DFT results

Compound, Space group, Case, Functional, Work function [eV]
orthorhombic UAu2Al(010) surface, "Pnma, orthorhombic", half a layer of UAl termination above Au, r2SCAN meta-GGA, 3.39
hexagonal Sr2Mg17(10-11) surface, "P63/mmc, hexagonal", Mg (out of 3 Mg) termination above Sr, r2SCAN meta-GGA, 3.37